## isolated slab with 6 metal-atom layers built from bulk ferroelectric Pca21 HfO2 in the (100) orientation, polar axis c, with 1 NH3 taken up on each face per 25 Å² cell
r2SCAN+rVV10 results
remark: not checked against measurements; sensitive to the arrangement of H
average bond distance d_avg on the lower-vacuum-level face for NH3 coordinated by 1 cation: 2.35 Å
mean net charge per NH3 from Bader analysis (bound to 1 cation, lower-vacuum-level face): 0.06 e
mean M–(μ_2-O) bond distance on the face with the lower vacuum energy level: 2.03 Å
average net charge from Bader partitioning for oxygen bonded to 2 cations at the surface with the lower vacuum energy level: -1.30 e
mean M–(μ_3-O) bond distance on the face with the lower vacuum energy level: 2.08 Å
average net charge from Bader partitioning for oxygen bonded to 3 cations at the surface with the lower vacuum energy level: -1.32 e